DFT results

Within DFT (r2SCAN), cubic Ba₄SrPa₃O₁₂ (Im3̄m, No. 229) is found to have an interband ε2 (3 eV) of 0.06 and an interband ε2 (5 eV) of 0.39.